Calculated properties

We ran r2SCAN+rVV10//rev-vdW-DF2 on the reaction Cu(dmap)* → Cu* + dmap* on Cu(111) (dmap: 1-dimethylamino-2-propoxide) (remark: this method puts whole depositions too far uphill) and found that its reaction energy (each species adsorbed separately) is 0.29 eV.
We ran r2SCAN ΔSCF on r2SCAN+rVV10 geometries on a surface Si atom (bonded to 3 Si, and to N of the adsorbate; 0.4 Å below the adsorbate-free surface's top heavy atom; one of 2 alike) beside intact adsorbed HfCp(NMe2)3 on bare Si(100) p(2×2) surface with tilted dimers (adsorbed at a surface density of 0.85 × 10¹⁴ per cm²) (remark: its lab check passed, but had no case like this; partly dissociated, with a bond stretched by over 18%) and found that its core-level Si 2p3/2 binding energy (from the vacuum level of the adsorbate-free surface, calibrated to one measured line) is 104.77 eV, its core-level Si 2p3/2 binding-energy shift (relative to the substrate's own line) is 0.52 eV, its initial-state part of the Si 2p3/2 shift (relative to the substrate's own line) is 0.37 eV and its final-state (screening) part of the Si 2p3/2 shift (relative to the substrate's own line) is 0.15 eV.
We ran RPBE on rescaled rev-vdW-DF2 geometries on P substituting for one Pd atom in the first layer of the Pd(100) surface (remark: the same calculation in rev-vdW-DF2 missed its lab check on pure metals) and found that its substitution energy (P taken from gaseous PH3 minus 3/2 H2, Pd returned to solid Pd) is -1.60 eV and its segregation energy (from the like site 3.9 Å deep, negative if this site is favored) is -0.81 eV.
When monoclinic (P21/c) Hf0.5Zr0.5O2 with Mg on 6.25% of the cation sites and compensating vacancies on 3.12% of the O sites (stress-free, one quasi-random Hf15Zr15Mg2O62 cell) is calculated with HSE06 on r2SCAN+rVV10 geometries (remark: not checked against measurements), the calculated band gap (counting any defect levels) is 5.24 eV.
We ran r2SCAN molecular dynamics on one impact of a neutral 30 eV Ar atom on graphite (0001) (perpendicular impact on a slab at 0 K, lateral offsets of 0.08 and 1.36 Å from two uppermost C atoms, depth positive below the highest host atom and negative above) (remark: one trajectory, not a mean) and found that its kinetic energy of the projectile (at 1.1 fs) is 30.03 eV, its kinetic energy of the projectile (at 6.5 fs) is 29.78 eV, its kinetic energy of the projectile (at 12 fs) is 27.65 eV, its kinetic energy of the projectile (at 17.9 fs) is 18.43 eV, its kinetic energy of the projectile (at 22.5 fs) is 9.38 eV and its kinetic energy of the projectile (at 29.4 fs) is 1.98 eV.
When polar orthorhombic (Pca21) HfO2 with Gd on 6.25% of the cation sites and compensating vacancies on 1.56% of the O sites (stress-free, one quasi-random Hf30Gd2O63 cell, single domain, axis 1 the long one and 3 along the polarization as counted from fluorite) is calculated with r²SCAN (remark: not checked against measurements), the piezoelectric constant e33 is -1.29 C/m², the piezoelectric constant e31 is -1.68 C/m², the piezoelectric constant e32 is -1.45 C/m², the piezoelectric constant e15 is -0.27 C/m² and the piezoelectric constant e24 is 0.59 C/m².
When the Mn-F complex (substitutional Mn and off-center substitutional F on two Al sites) in aluminium [Fm-3m, #225] (supercell, N_sites = 108) is calculated with r²SCAN, the Mn-F distance (in the most stable configuration found) is 3.41 Å.
We ran r2SCAN ΔSCF on an O atom (bonded to 3 Al at 1.85 to 1.86 Å; 4.0 Å into the amorphous Al2O3 from the electrode's outer plane) in a stack of pair of W(110) electrodes separated by amorphous Al2O3 (remark: atoms' shifts narrowly missed their lab check; one small model of the interface; the stack has a lower, rebuilt form; the shift's zero is unsure by a few tenths of an eV) and found that its core-level O 1s binding-energy shift (relative to the mean line 3 to 5.5 Å from the metal in the amorphous Al2O3) is -0.12 eV.
We ran r2SCAN+rVV10 on Sr-doped tetragonal (P42/nmc) Hf0.75Zr0.25O2 with Sr on 3.12% of cation sites and compensating vacancies on 1.56% of O sites (zero pressure, one Hf23Zr8SrO63 SQS) (remark: the tetragonal cell is distorted, and is tetragonal only on average) and found that its density is 9.228 g/cm³ and its effective polar phonon frequency is 246 cm-1.
When the solution-phase oxidation by HO2⁻ of the Si–Si linkage in Si(OH)F2–SiH3 (a cluster mimicking silicon, with water as solvent) (3 extra explicit H2O, [etchant] = 1 M, multistep oxidation pathway) is calculated with PBE0-D3(BJ)/SMD//B3LYP-D4 (remark: this method missed its lab check), the Gibbs energy barrier at 25 °C (largest rise from the reactants or any minimum reached first) is 33.9 kJ/mol and the log10 of the Eyring rate per bond in s⁻¹ (25 °C, 1 mol/L of etchant) is 6.9.
When the gas-phase reaction MoCl4 → MoCl3 + Cl is calculated with CCSD(T)//PBE0-D3(BJ), the bond dissociation enthalpy at 298 K is 319.0 kJ/mol.
We ran scalar-relativistic r2SCAN on an isolated pair of neutral Al and Br atoms (lowest electronic state found) and found that its highest occupied orbital energy (0.5 Å apart) is -1.97 eV, its highest occupied orbital energy (0.6 Å apart) is -1.68 eV, its highest occupied orbital energy (0.7 Å apart) is -2.87 eV, its highest occupied orbital energy (0.8 Å apart) is -3.11 eV, its highest occupied orbital energy (0.9 Å apart) is -3.27 eV and its highest occupied orbital energy (1 Å apart) is -3.48 eV.
When gaseous AlMe2(dmae) (name: (2-dimethylaminoethoxo)dimethylaluminium) is calculated with ωB97M-V//ωB97X-D3(BJ), the C 2p share of the orbital emptied by vertical ionization is 51 %, the O 2p share of the orbital emptied by vertical ionization is 32 %, the H 1s share of the orbital emptied by vertical ionization is 8 %, the C 2s share of the orbital emptied by vertical ionization is 5 % and the root-mean-square radius of the orbital emptied by vertical ionization is 2.1 Å.
We ran HSE on vanadium (V, which isn't a vacancy) on Al's site in Al7BN8 [Cm] (an ordered alloy, on the 4b site with 4 N neighbours at a mean 1.90 Å) (remark: this method missed its lab check on levels) and found that its emission width at 300 K (electron capture at charge +1) is 0.69 eV.
We ran r²SCAN on a nickel-for-aluminum substitution in scandium trialuminide [Pm-3m, #221] (remark: not checked against measurements) and found that its solution energy (against bulk Ni and bulk Al) is -0.21 eV.
We ran harmonic transition-state theory on r2SCAN+rVV10//rev-vdW-DF2 on conversion of the ring species cyclo[CCCH2CHCCHCHCH2]* to cyclo[CCCH2CHCCCHCH2]* with release of H* onto Rh(211) (remark: the same calculation in rev-vdW-DF2 missed its lab check on barriers; the slab's lower magnetic state isn't used) and found that its log10 of the forward rate constant in s⁻¹ (200 °C) is 11.0, its log10 of the forward rate constant in s⁻¹ (300 °C) is 11.4, its log10 of the forward rate constant in s⁻¹ (400 °C) is 11.7 and its log10 of the backward rate constant in s⁻¹ (300 °C, per site at unit coverages) is 7.2.
When Ir–Si vacancy pair in iridium monosilicide [Pnma, #62] is calculated with r²SCAN (remark: this method missed its lab check on diffusion in compounds; the perfect crystal would probably distort at 0 K; a lower path may exist; the crystal distorts easily, so it may depend on the cell; may not be converged with the cell's size), the activation energy of diffusion, formation plus migration (along a, stoichiometric crystal at 300 °C) is 5.15 eV, the activation energy of diffusion, formation plus migration (along b, stoichiometric crystal at 300 °C) is 4.71 eV and the activation energy of diffusion, formation plus migration (along c, stoichiometric crystal at 300 °C) is 5.15 eV.
We ran rev-vdW-DF2 on SiClN(CH3)2* → N(CH3)2* + SiCl* on the Si-terminated ZrSi2(021) surface (c < a < b) (remark: not checked against measurements) and found that its reaction energy (each species adsorbed separately) is -0.81 eV.
We ran CCSD(T)//ωB97X-D3(BJ) on the MoBr3⁺ + Cl + 2e⁻ channel in electron ionization of gaseous MoClBr3 (remark: not checked against measurements; some of this molecule's thresholds have a large triples correction) and found that its thermochemical threshold energy at 0 K is 12.04 eV.
We ran HSE on the oxygen vacancy in wurtzite zinc monoxide [P63mc, #186] (charge +1, spin 1/2, about C3v symmetry, nucleus: O with 4 Zn at 1.94 to 1.99 Å, 1.94 Å from the atom with the most spin, mean of 3 alike) (remark: this charge is never the stable one) and found that its principal ¹⁷O hyperfine value (smallest in size) is -13.7 MHz, its principal ¹⁷O hyperfine value (middle in size) is -13.8 MHz, its principal ¹⁷O hyperfine value (largest in size) is -25.6 MHz and its core-polarization part of the isotropic ¹⁷O hyperfine coupling is 2.95 MHz.
When gaseous Ir(CO)4 (name: tetracarbonyliridium) is calculated with ωB97X-D3(BJ), the Ir-C distance (center to ligand) is 1.932 Å, the smallest C-Ir-C angle is 93 degrees and the largest C-Ir-C angle is 152 degrees.
We ran RPBE//rev-vdW-DF2 on the conversion of adsorbed MoCl4 and adsorbed SiCl3 into adsorbed MoCl3 and adsorbed SiCl4 on Si-terminated tetragonal MoSi2(112) (remark: this method puts whole depositions too far uphill) and found that its reaction energy (each species adsorbed separately) is -0.93 eV.
We ran GGA-PBEsol on rutile TiO2 with 2 Ga_Ti and 1 V_O per 24-f.u. cell (lowest arrangement found, stress-free, space group Amm2) (remark: not checked against measurements; its symmetry isn't settled) and found that its calculated band gap is 1.89 eV.
When the gas-phase abstraction Ru(C2H5)Cp(CO)2 + CH3 → Ru(CH3CH)Cp(CO)2 + CH4 is calculated with r2SCAN-D4//ωB97X-D3(BJ) (remark: the same calculation in ωB97M-V missed its lab check on transition metals' reaction enthalpies), the reaction enthalpy at 298 K is -37.5 kJ/mol.
We ran optB88-vdW//rev-vdW-DF2 on *COH → *CO + *H on the Al/Ir-terminated IrAl(110) facet (remark: the same calculation in rev-vdW-DF2 missed its lab check; the saddle is mainly another motion than the bond's breaking) and found that its activation barrier from the adsorbed reactant is 0.81 eV.
We ran HSE06-D3(BJ)//r2SCAN+rVV10 on the reaction Hf(CH3COO)* + 3 F* → Hf vacancy + HfF3(CH3COO)(g) at a top Hf atom (originally bonded to already come out onto the surface, 6.3 Å from its site, and has 6 F) on F-covered monoclinic HfO2(-111), 18.3 F atoms/nm² (reconstructed surface, 1.31 nm² cell) (remark: not checked against measurements; a state may be metastable; the surface has many rebuilt forms, and lower ones may exist; the surface is metastable, as it has a lower form) and found that its desorption energy of the etch product is 3.04 eV.
We ran r2SCAN-D4//ωB97X-D3(BJ) on the NCl⁺ + Cl + 2e⁻ channel in electron ionization of gaseous NCl2 (remark: not checked against measurements) and found that its thermochemical threshold energy at 0 K is 13.01 eV.
When rutile TiO2 ((111) film strained 25% of the way to the lattice of SnO2, space group C2, the ideal rutile cell's axes a ≤ b) is calculated with r2SCAN+rVV10 (remark: not checked against measurements; its symmetry isn't settled), the lattice constant a is 4.619 Å, the lattice constant b is 4.619 Å, the lattice constant c is 2.953 Å, the volume per formula unit is 31.49 Å³ and the largest deviation of a cell angle from 90° is 0.9 degrees.
When the reaction CNH* → CN* + H* on Ru/Si-terminated CsCl-type RuSi(110) is calculated with rev-vdW-DF2 (remark: not checked against measurements), the reaction energy (each species adsorbed separately) is 0.45 eV.
We ran DD-r2SCAN on a tantalum-for-silicon substitution in beta-trisilicon tetranitride [P63/m, #176] (overall spin moment 1 μB when the defect charge is -2, 0 μB when it is -3) (remark: such values missed their lab check) and found that its vertical photoionization energy (electron release from charge -3) is 2.60 eV and its vertical emission energy if radiative (hole capture at charge -3) is 4.35 eV.
When the etch step (*O)3Si(OCH3) + HF(g) + H2O(g) → (*O)2SiF(OCH3) + *OH + H2O(g) (HF breaking the Si-O back bond, with H2O as the proton's relay) on single-silanol-terminated (101) surface of α-cristobalite SiO2 with a hydroxyl density of 4.9 nm⁻² (1.63 nm² surface cell) is calculated with HSE06-D3(BJ)//r2SCAN+rVV10 with a ωB97M-V cluster correction (remark: r2SCAN+rVV10 missed its lab check on barriers; the product is barely a minimum), the reverse barrier (from the adsorbed products) is 0.05 eV.
When HCHO(ads) → HCO(ads) + H(ads) on Al-terminated Al3Ta(110) is calculated with harmonic transition-state theory on optB88-vdW//rev-vdW-DF2 (remark: the same calculation in rev-vdW-DF2 missed its lab check on barriers; a lower minimum than the products' lies just after the saddle), the log10 of the backward rate constant in s⁻¹ (300 °C, per site at unit coverages) is 11.8.